First-principles data

GeSe₂ with an amorphous structure, one CH4 molecule, at the saddle point of the hop through one cell's limiting aperture, centered 1.84 Å from the closest atom of the undeformed glass, nearest contact H–Se 2.52 Å / r2SCAN+rVV10 (remark: a learned potential made the glass; the gas only turns or shifts at the saddle; the barrier is only a lower bound for its path; a lower path may be missing) / 13th highest harmonic vibrational wavenumber of the guest in the rigid glass 200 cm^-1 / 14th highest harmonic vibrational wavenumber of the guest in the rigid glass 110 cm^-1
GeS₂ with an amorphous structure, one Xe atom, most stable site in a single supercell, center 3.34 Å from the nearest unperturbed host atom, shortest guest–host distance d(Xe–S) = 3.51 Å, static / r2SCAN+rVV10 (remark: a learned potential made the glass) / ω_harm of the guest (highest mode, fixed host) 70 cm^-1 / 2nd highest harmonic frequency from the guest-only partial Hessian 40 cm^-1 / 3rd highest harmonic eigenfrequency of the guest with the glass immobilised 40 cm^-1